Simulation summary

Cd3PtGa3Ge2 (P-62m)
functional: PET-MAD-S 1.6 (machine-learned potential)
remark: without LO-TO splitting
maximum zone-center phonon frequency (no LO-TO splitting): 166 1/cm